First-principles data

Formula  Space group  Functional  Result  experiment
Sr2Fe2O5  I4/mmm  r²SCAN+rVV10  maximum on-site magnetic moment 3.62 μB; magnetization 0.98 T  Sr2Fe2O5 (Pnma): ordered moment 4.5 μB (for Fe, 77 K)
Sc3V2F15  Amm2  r²SCAN+U  maximum on-site magnetic moment 1.54 μB; magnetization 0.00 T; E(lowest non-FM order) − E(FM) -8 meV per magnetic atom  -